Computed values

crystal & space group & case & functional & remark & result \\
\hline
ZrC & #225 & Ta_{Zr} center & optB86b-vdW on r2SCAN geometries & not checked against measurements & dissolution energy of Ta with elemental bulk Ta and Zr as reference states 0.22 eV \\
amorphous InGaZnO_x (In/Ga/Zn molar ratio 2/3/1) & - & In atom (bonded to 7 O; to 6 O without the defect; 2.68 Å from the defect) at interstitial H (charge +1; as a hydroxyl; nearest metals Zn at 2.5 Å, In at 2.7 Å, Zn at 2.7 Å, In at 2.8 Å and Ga at 3.1 Å) & r2SCAN meta-GGA & not checked against measurements; a learned potential made the glass; includes a lasting rearrangement of the glass; without the cell's charged background, about 0.2 eV higher per unit of positive charge; with the core hole its sign may differ & initial-state In 1s core-level binding energy shift relative to the In average in the defect-free film 0.22 eV; In 1s BE shift (initial state only, same atom, defective minus pristine) 0.19 eV \\
reaction in which OH⁻ cleaves the B–O bond of the borosilicate glass model fragment B(OH)2-OSi(OH)3 in an aqueous medium & - & 1 extra explicit H2O, etchant concentration 1 mol/L, stepwise via adduct & ωB97M-V/SMD//B3LYP-D4 & this method missed its lab check; with so few waters the barrier may be far off & in vacuo electronic energy contribution to the free energy of activation at 25 °C 59.6 kJ mol⁻¹; continuum solvation component of the Gibbs free energy barrier at 25 °C -7.5 kJ mol⁻¹; ZPE contribution to ΔG‡ at 25 °C -2.9 kJ mol⁻¹; ΔH‡_thermal (25 °C, excl. ZPE) 0.7 kJ mol⁻¹; contribution of the entropy of activation to ΔG‡ at 25 °C (−TΔS‡) -2.2 kJ mol⁻¹ \\
SiH2Cl2* → SiH2Cl* + Cl* on the Si-terminated TaSi2(10-12) surface with 7.9 CH3/nm² preadsorbed & - & slab area 1.53 × 10⁻¹⁴ cm² per cell & harmonic transition-state theory on RPBE//rev-vdW-DF2 & the layer has a lower arrangement that the search missed; the surface itself rearranges; the layer rearranges into a higher form than its reference, and a lower one may exist; the barrier may be far too high, as the top wasn't joined to the reactant; no saddle, as the path falls straight to the products; further bonds break past the saddle & base-10 logarithm of the reaction probability per incident gas molecule at 300 °C, if not blocked by the layer -36.4 \\
(10-10) surface of AlN with one NH2 group bound to each outermost aluminum atom and one hydrogen atom to each outermost nitrogen atom & - & surface N atom (bonded to 2 H and Al, and to In of the adsorbate; accepting an H bond from N, donating 2 H bonds to N; 0.1 Å above the adsorbate-free surface's top heavy atom) beside intact adsorbed InMe3, surface coverage 1.08 nm⁻² & r2SCAN on r2SCAN+rVV10 geometries & - & ground-state QTAIM charge of N -1.58 e; QTAIM charge of N in the presence of the core hole, including the hole's charge -1.41 e \\
AuAl2 & Fm-3m & fluorite-type structure, in shear on (001) along [110], other stresses relaxed & r2SCAN meta-GGA & past the first instability in r2SCAN & τ_true(γ = 14%) 7.92 GPa; τ_true(γ = 17.5%) 9.78 GPa; τ_true(γ = 21%) 11.6 GPa; τ_true(γ = 22.8%) 12.3 GPa; τ_true(γ = 24.5%) 12.4 GPa; τ_true(γ = 26.2%) 12.1 GPa \\
Hf0.5Zr0.5O2 in the tetragonal P42/nmc phase with 12.5% titanium substitution on the cation sublattice & - & +2% biaxial strain relative to the polar phase's (111) plane, lowest-energy orientation for this phase, one Hf14Zr14Ti4O64 SQS cell & r2SCAN meta-GGA & the same calculation in r2SCAN+rVV10 missed its lab check; the tetragonal cell is distorted, and is tetragonal only on average & total energy relative to the ferroelectric orthorhombic (Pca2_1) film 3.8 meV per formula unit \\
monoclinic ZrO2 & - & C_{O} center, O site, CN = 3 (Zr), d_avg = 2.09 Å, M = 2 μB (q = +2), 1 μB (q = +1), metastable at q = +1 & DD-r2SCAN & one charge is never the lowest (negative U); the spin is unsure; such values missed their lab check & PL FWHM (0 K, electron capture, initial charge +2) 0.54 eV \\
(2×1)-reconstructed Si(100) surface with each dimer atom capped by one F & - & C atom (bonded to H, 2 C and Zr; one of 5 alike) of intact adsorbed ZrCp(NMe2)3, surface coverage 0.85 nm⁻² & PBEsol ΔSCF on r2SCAN+rVV10 geometries & its lab check passed, but had no case like this; at best metastable, as a reacted form is lower & C 1s BE (vs. E_vac of the adsorbate-free surface, one-point calibration to experiment) 290.73 eV \\
non-crystalline Ga-Zn oxide of metal composition Ga:Zn = 5:1 & - & Ga atom (bonded to 4 O; 3.95 Å from the defect) at an O vacancy (charge 0; the missing O was bonded to 3 Ga; nearest metals Ga at 1.4 Å, Ga at 1.6 Å, Ga at 2.0 Å, Ga at 2.8 Å and Zn at 3.1 Å) & r2SCAN meta-GGA & not checked against measurements; a learned potential made the glass; with the core hole its sign may differ & initial-state Ga 1s core-level binding energy shift relative to the Ga average in the defect-free film 0.09 eV; Ga 1s BE shift (initial state only, same atom, defective minus pristine) 0.17 eV \\
F_O defect in amorphous InGaZnO4 with a low mass density of 5.53 g cm⁻³ & - & where the host O had one 1.91 Å bond to Ga and three bonds to Zn of 2.01, 2.03 and 2.19 Å & HSE06 hybrid DFT & a learned potential made the glass; not checked against measurements; one site in one model & Fermi level, counted upwards from the conduction band minimum, at which the ion takes two electrons and parts into a neutral O vacancy and a distant ion (charge +1) 0.49 eV \\
Mo/o-ZrO2/Mo stack in short circuit ((001)-oriented Pca2_1 film, (110)-oriented metal) & - & 8 cation planes thick, bcc Mo strained to fit the film, abrupt single-domain model, polarization counted from cubic fluorite, with 1/2 O added and 1/2 H added for each outermost cation at its top interface, polarized away from the top interface, planes counted from the interface that the polarization points away from & r2SCAN+rVV10 & not checked against measurements & average cation charge from Bader analysis in cation layer 1 2.63 e; average cation charge from Bader analysis in cation layer 2 2.68 e; average cation charge from Bader analysis in cation layer 3 2.68 e; average cation charge from Bader analysis in cation layer 4 2.68 e; average cation charge from Bader analysis in cation layer 5 2.68 e; average cation charge from Bader analysis in cation layer 6 2.68 e \\
Ta at the Σ7 (111) twist grain boundary in fcc Cu & - & substituting for Cu, 2.58 solute atoms per nm² & r2SCAN + Landauer transport & this method missed its lab check on pure metals' clean boundaries; the solute changed the boundary's structure; may not be converged & solute-induced increase in specific grain boundary resistance 0.354 fΩ m²; area-specific resistance 0.458 fΩ m²; mean electron reflectivity 33.8 %; Landauer conductance divided by cross-sectional area 0.7381 ×10¹⁵ S/m² \\
reaction Ru(CH2CHCHCH2)(PhEt)* → Ru(CH2CHCHCH2)* + PhEt* on Ru(0001) precovered with 7.5 H per nm² & - & 1.59 nm² cell, PhEt: ethylbenzene & rev-vdW-DF2 & - & transition-state Ru–C bond length for the bond being broken 2.95 Å; magnitude of the TS imaginary frequency with the slab atoms held fixed 64 1/cm \\
gaseous PdOF & - & name: fluorooxopalladium & G0W0@ωB97X-D3(BJ)//ωB97X-D3(BJ) & not checked against measurements & BE of occupied level 1 (levels counted from the highest, degeneracies grouped) 11.2 eV; BE of occupied level 2 (levels counted from the highest, degeneracies grouped) 11.8 eV; BE of occupied level 3 (levels counted from the highest, degeneracies grouped) 12.3 eV; BE of occupied level 4 (levels counted from the highest, degeneracies grouped) 12.4 eV; BE of occupied level 5 (levels counted from the highest, degeneracies grouped) 12.9 eV; BE of occupied level 6 (levels counted from the highest, degeneracies grouped) 13.6 eV \\
amorphous InGaZnO_x (In/Ga/Zn molar ratio 5/1/6) & - & O atom (bonded to 4 Zn; 2.99 Å from the defect) at an O vacancy holding one H (charge -1; as H on metal; the missing O was bonded to 1 In and 2 Zn; nearest metals Zn at 1.9 Å, Zn at 2.0 Å, In at 2.4 Å, In at 2.7 Å and Zn at 2.8 Å) & r2SCAN meta-GGA & not checked against measurements; a learned potential made the glass; metals trap two of the electrons, and in HSE06 such forms are almost never as stable as charge +1; without the cell's charged background, about 0.2 eV higher per unit of positive charge; with the core hole its sign may differ & initial-state O 1s core-level binding energy shift relative to the O average in the defect-free film -0.10 eV; O 1s BE shift (initial state only, same atom, defective minus pristine) -0.17 eV \\
alpha-Al2O3 & R-3c & Na on Al's site, charge -1, spin 1/2, about C1 symmetry, nucleus: O with 4 Al at 1.87 to 2.04 Å, 2.18 Å from the atom with the most spin & HSE06 hybrid DFT & - & isotropic ¹⁷O hyperfine constant A_iso -52.6 MHz; ¹⁷O anisotropic hfi parameter (A∥ − a)/2 -46.7 MHz; ¹⁷O NQCC -4.92 MHz; η_EFG 0.75; spin density integrated over the atom's Voronoi cell 0.276 electrons; net s-electron spin within the atom's projector augmented-wave sphere 0.008 electrons \\
WSi2 & #139 & Sc_{W} center, chemical-potential range limited by precipitation of the pure elements or by vacancies forming spontaneously, without other compounds as competing phases & PBEsol on r2SCAN geometries & not checked against measurements; may not be converged with the cell's size & Sc impurity formation energy in the W-rich limit, referenced to bulk Sc 0.78 eV; Sc impurity formation energy in the Si-rich limit, referenced to bulk Sc -0.56 eV \\
reaction 1/2 [ScBr3]2(g) + 4 SiH4(g) → ScSi(s) + 3 SiH3Br(g) + 7/2 H2(g) & - & - & ωB97M(2) with measured sublimation enthalpies and rev-vdW-DF2's formation energy of the solid & the same calculation in ωB97M-V missed its lab check & ΔrH(298 K) 1.16 eV \\
C on Si's site near the interface of nitrided SiO2 on the polar faces of 4H-SiC & - & 1.1 Å into the 4H-SiC from interface 2, the C face, (000-1), of 4H-SiC against nitrided SiO2, at a site bonded to 2 C + 2 N, Fermi level at the VBM of 4H-SiC, against graphite and Si & r2SCAN meta-GGA & one site in one model; not checked against measurements & formation energy of the -1 charge state 6.27 eV; formation energy of the -2 charge state 8.29 eV; formation energy of the -3 charge state 11.79 eV \\
zinc-blende SiGe & F-43m & B on Ge's site next to a vacancy of Ge, an ordered alloy, net spin 0 μB at charge -1 and 1 μB at charge -2, in a metastable form at charge -1 & r2SCAN meta-GGA & the same atoms are lower as another defect; the spin is unsure; the pair isn't bound at some charges; such energies were too low in their lab check & vertical emission energy for radiative capture of an electron by the defect in charge state -1 0.21 eV; optical ionization energy (vertical) for electron detrapping from charge -2 0.45 eV; vertical emission energy for radiative hole capture at charge state -2 0.32 eV; vertical valence-band-to-defect transition energy, initial charge -1 0.57 eV \\
oxygen vacancy (V_O) in the vicinity of the HfO2/Si(001) interface & - & 2.7 Å into the amorphous HfO2 from interface 1, the upper (001) face of Si against HfO2, total charge 0, reaction: the O vacancy + H2 → 2 H on its cations & RPBE & one path at one site in one model; the H2 is bound to the site; a doubtful saddle; no saddle lies above both ends; not checked against measurements & reverse barrier 1.94 eV \\
monoclinic HfO2(001) on amorphous SiO2 & - & O atom (bonded to 4 Hf at 2.13 to 2.25 Å; 3.0 Å from the defect's centre; 2.7 Å into the monoclinic HfO2 from the interface) at an O vacancy (charge 0; 3.5 Å into the monoclinic HfO2 from the interface) in a stack & PBEsol ΔSCF on HSE06 geometries & atoms' shifts narrowly missed their lab check; one small model of the interface & O 1s chemical shift relative to the same atom in the absence of the defect -0.06 eV; initial-state part of the defect-induced O 1s BE shift (same atom, with vs. without the defect) -0.02 eV; final-state (screening) contribution to the O 1s binding energy shift relative to the same atom in the defect-free structure -0.04 eV \\
the gas-phase oxidative addition RhCl(CO)2 + PH3 → RhH(PH2)Cl(CO)2 & - & - & r2SCAN-D4//ωB97X-D3(BJ) & the same calculation in ωB97M-V missed its lab check on activation energies; the saddle lies below the product & Δ‡H at 298 K (singlet PES, referenced to separated reactants) -54.1 kJ mol⁻¹ \\